Calculated properties

| crystal | space group | case | theory | orientationally averaged effective hole mass (harmonic average) [m0] |
|---|---|---|---|---|
| Hg3Mg5S7Se | P3m1 | -2% biaxial strain in the (0001) plane | LDA | 0.423 |